formula; symmetry; case; functional; result
LaSbS3; P21/c; -; r²SCAN+D4; "mass per unit volume 4.20 g/cm³; ΔE vs. competing phases 53 meV atom⁻¹"
GaTa2H; P63/mmc; spin polarization neglected; DFT (r2SCAN); atomic volume 13.4 A^3/atom